Calculated properties

| Formula | Symmetry | Method | Electronic density of states near the Fermi level (within about 0.4 eV) [states/eV per atom] |
|---|---|---|---|
| Ni₆PtPdB₄ | Amm2 | DFT-HSE06 | 0.329 |